Computed values

crystal  system  functional  O Bader charge (one atom, 1.2 Å from the defect center) [e]  O Bader charge (mean of 2 atoms, 1.6 Å from defect centre) [e]  Al Bader charge (mean of 2 atoms, 1.6 Å from defect centre) [e]  Al Bader charge (one atom, 1.9 Å from the defect center) [e]  Al Bader charge (one atom, 2.4 Å from the defect center) [e]  O Bader charge (one atom, 2.7 Å from the defect center) [e]
α-aluminum(III) oxide  La_Al-Oᵢ complex, net charge -2 e  DFT-r2SCAN  -1.59  -1.65  2.50  2.51  2.51  -1.67